Calculations on Br in an interstitial position in Ir (Fm-3m, cubic) (most stable site, Br next to 4 Ir) with r²SCAN (remark: rough, from a coarse k-mesh) yield a relaxation volume of 29.1 Å³.
Calculations on an additional O atom in a-Ta4N (in one cell, at the highest saddle of the easiest endless path, with nearby atoms Ta 2.02, Ta 2.06, Ta 2.17, N 2.32, Ta 2.40 Å away, without zero-point energy) with PBEsol on rescaled r2SCAN geometries (remark: not checked against measurements; for H in metallic glasses such barriers are mostly above the measured ones; a learned potential made the glass) yield an activation energy of permeation (per atom, from triplet O2 gas) of -2.37 eV and an activation energy of diffusion of 1.92 eV.
Calculations on the etch step (*Si)(*SiH)2SiH + H2O(g) + H2O(g) → (*Si)(*SiH)2Si(OH) + H2(g) + H2O(g) (H2O replacing H, with a second H2O as the proton's relay) on (110)-oriented silicon in which every top surface atom carries one H atom (1.25 nm² cell) with rev-vdW-DF2//r2SCAN+rVV10 (remark: r2SCAN+rVV10 missed its lab check on barriers) yield an activation barrier (from the adsorbed state) of 1.31 eV, a transition-state energy (relative to the separated reactants) of 0.82 eV and a reverse barrier (from the adsorbed products) of 1.73 eV.
Calculations on B at the coincidence interface of Ir(111) with bcc Ta(110) (one solute atom per 0.77 nm², matched at 6:5 surface cells, rotated by 19.5°, Ta strained by 0.8% and -1.3%) with RPBE (remark: the same calculation in r2SCAN missed its lab check; an idealized interface, with no sites tried inside the Ta; the conductor would break within itself first) yield a Rice-Wang change in the work of separation per solute atom (negative if embrittling) (solute on the Ir fracture surface) of -0.55 eV.
Calculations on a single gas-phase pair of neutral Ca and As atoms (lowest electronic state found) with scalar-relativistic r2SCAN yield a highest occupied orbital energy (0.5 Å apart) of -3.60 eV, a highest occupied orbital energy (0.6 Å apart) of -3.23 eV, a highest occupied orbital energy (0.7 Å apart) of -3.28 eV, a highest occupied orbital energy (0.8 Å apart) of -3.48 eV, a highest occupied orbital energy (0.9 Å apart) of -3.54 eV and a highest occupied orbital energy (1 Å apart) of -2.48 eV.
With scalar-relativistic r2SCAN, we obtain for a single gas-phase pair of neutral Li and Y atoms (lowest electronic state found) a highest occupied orbital energy (2.4 Å apart) of -3.20 eV.
With r2SCAN+rVV10, we obtain for ZrO2:Ti (Pca2₁, Ti on 6.25% of cation sites) ((001) film at +1% biaxial strain, one quasi-random Zr30Ti2O64 cell, uniform polarization reversal through the tetragonal structure) (remark: the tetragonal structure is distorted) a volume per cation site (at the transition state) of 34.25 Å³ and a calculated band gap (at the transition state) of 3.8 eV.
Calculations on the gas-phase reaction [La(nPr)3]2 → 2 La(nPr)3 with ωB97M-V//PBE0-D3(BJ) (remark: not checked against measurements) yield a dissociation enthalpy at 298 K of 188.6 kJ/mol, a Gibbs energy of reaction at 298 K and 1 bar of 131 kJ/mol, a Gibbs energy of reaction at 500 K and 1 bar of 91 kJ/mol and a Gibbs energy of reaction at 700 K and 1 bar of 52 kJ/mol.
With B3LYP-D4/C-PCM, we obtain for the third intermediate in the aqueous cleavage of the Si-N bond of SiH(NH2)2-NHSiH3 (a cluster model of hydrogen-rich nitride or polysilazane) by HF2⁻ (3 further explicit waters, etchant at 1 mol/L, associative path; at this point: adduct) a Si-N distance (bond to the leaving group) of 2.016 Å.
Calculations on an In atom (bonded to 6 O; to 5 O without the defect; 2.62 Å from the defect) at interstitial H (charge -1; as a hydroxyl; nearest metals In at 2.6 Å, In at 2.6 Å, In at 2.8 Å, Zn at 3.1 Å and In at 3.2 Å) in amorphous multicomponent oxide with In, Ga and Zn cations in a mole ratio of 2:2:1 with r²SCAN (remark: such values missed their lab check, which had only other elements; a learned potential made the glass; metals trap two of the electrons, and in HSE06 such forms are almost never as stable as charge +1; includes a lasting rearrangement of the glass) yield a quadrupole coupling C_Q of ¹¹⁵In of 111 MHz and a field-gradient asymmetry η of 0.82.
Calculations on Si-O bond breaking by HF2⁻(aq) in SiO2 modeled as a Si(OSiH3)2(OH)-OH cluster (3 further explicit waters, etchant at 1 mol/L, associative path) with ωB97M-V/C-PCM//B3LYP-D4 (remark: this method missed its lab check) yield a Gibbs energy barrier at 25 °C (largest rise from the reactants or any minimum reached first) of 52.9 kJ/mol and a log10 of the Eyring rate per bond in s⁻¹ (25 °C, 1 mol/L of etchant) of 3.5.
With HSE06 on r2SCAN geometries, we obtain for an O atom (bonded to 2 In, 1 Ga and 1 Zn; 3.65 Å from the defect) at interstitial H (charge -1; as a hydroxyl; nearest metals Zn at 2.4 Å, Ga at 2.7 Å, In at 2.8 Å, In at 2.9 Å and Zn at 3.3 Å) in a-InGaZnO4 (remark: such values missed their lab check; a learned potential made the glass; metals trap two of the electrons, and in HSE06 such forms are almost never as stable as charge +1; includes a lasting rearrangement of the glass) a quadrupole coupling C_Q of ¹⁷O of -2.13 MHz.
With transition-state theory on r2SCAN+rVV10, we obtain for MoCl5 adsorbed on a full inhibitor layer of trimethoxy(propyl)silane (bound by Si(nPr)(OMe)3 → SiC5H13O2* + CH2O* + ½ H2; 2.0 per nm²), less one molecule per cell, on pristine W(110) (1.48 nm² cell, gas at 10 Pa) (remark: not checked against measurements; the reference layer relaxed to a lower form; with estimated vibrations) a log10 of the equilibrium fractional coverage by the intact molecule, ignoring reactions (400 °C) of 0.0.
With LDA on r2SCAN geometries, we obtain for the extrinsic stacking fault (ESF) on (111) in BeSe (F-43m, cubic) (remark: not checked against measurements) a fault energy of 23.1 mJ/m².
Calculations on Ga-site-doped GaAs (F-43m) with 6.9×10²⁰ Zn atoms per cm³ (3.12% of that sublattice) (periodic array of neutral dopants, at the undoped r2SCAN lattice, no spin-orbit coupling) with r²SCAN (remark: the same calculation in HSE06 missed its lab check) yield a calculated change in the band gap (undoped host with as many holes in jellium) of 0.006 eV, a rise of the absorption edge (undoped host with as many holes in jellium) of 0.422 eV, an optical effective mass (undoped host with as many holes in jellium) of 0.411 m_e and a unscreened plasma energy (undoped host with as many holes in jellium) of 1.52 eV.
Calculations on hexagonal SiC (4H, P6₃mc) containing 3.8×10²⁰ N atoms/cm³ in place of 0.781% of the C atoms (periodic array of neutral dopants, site beside 4 Si (hexagonal), at the undoped r2SCAN lattice, site symmetry 3m, no spin-orbit coupling) with LAK on r2SCAN geometries (remark: the same calculation in HSE06 missed its lab check; another form is close in energy, and other methods may prefer it) yield an optical effective mass along c (undoped host with as many electrons in rigid bands) of 0.460 m_e and an optical effective mass perpendicular to c (undoped host with as many electrons in rigid bands) of 0.405 m_e.
Calculations on the reactant complex of the gas-phase silylation NiCl2 + Si2H6 → Ni(SiH3)Cl + SiH3Cl (triplet) with ωB97X-D3(BJ) yield a Si-Cl distance (bond that the reaction forms) of 3.24 Å and a Si-Cl Mayer bond order (bond that the reaction forms) of 0.06.
With r2SCAN-D4//ωB97X-D3(BJ), we obtain for the gas-phase dissociative ionization e⁻ + GaMe2(SiH3) → GaMe2⁺ + SiH3 + 2 e⁻ (remark: not checked against measurements) a thermochemical threshold energy at 0 K of 8.78 eV.
With harmonic transition-state theory on rev-vdW-DF2, we obtain for the dissociation of adsorbed SiBr2 into adsorbed SiBr and Br on the Si-terminated (111) surface of C54-phase TiSi2 with 17.6 preadsorbed Si atoms per nm² (1.36 nm² cell) (remark: this method missed its lab check on clean surfaces' barriers; the layer has a lower arrangement that the search missed; the barrier may be far too high, as the path may not begin at the reactant's lowest pose; the surface itself rearranges; the layer rearranges into a lower form than its reference; the search may have missed a lower arrangement of the layer) a log10 of the reaction probability per collision from the gas (300 °C) of 0.0.
Calculations on the O interstitial near the amorphous Al2O3/bixbyite In2O3(001) interface (1.9 Å into the amorphous Al2O3 from interface 2, bonded to 2 Al + 1 In at charge +2, bonded to 4 Al at charge -2) with TASK (remark: one site in one model; the defect moves or rebonds away from this site; the same calculation in HSE06 missed its lab check) yield a transition level above valence band of bixbyite In2O3 (0/-2) of 1.63 eV.
Calculations on the (100)-oriented 180° domain wall in tetragonal PbTiO3 (at -2% biaxial strain across the polar axis) with LDA on r2SCAN+rVV10 geometries (remark: not checked against measurements; may not be converged with the cell's length) yield a barrier for the whole wall to move one step of 429.9 mJ/m².
Calculations on CNCO(a) → CN(a) + CO(a) on the ruthenium (10-15) surface with optB88-vdW//rev-vdW-DF2 (remark: the same calculation in rev-vdW-DF2 missed its lab check; no saddle was found on the path) yield an energy of the proposed path's top above the adsorbed reactant of 0.00 eV.
Calculations on O-deficient, Mn-doped monoclinic ZrO2 (P21/c), 6.25% of cation sites holding Mn and 3.12% of O sites empty for charge neutrality (stress-free, one quasi-random Zr30Mn2O62 cell) with LDA (remark: not checked against measurements) yield an energy relative to the polar Pca21 phase of -38.8 meV per formula unit.
Calculations on the gas-phase ion-pair formation e⁻ + SnMeI2 → SnMeI⁺ + I⁻ + e⁻ with PBE0-D3(BJ)//ωB97X-D3(BJ) (remark: not checked against measurements) yield a thermochemical threshold energy at 0 K of 6.74 eV.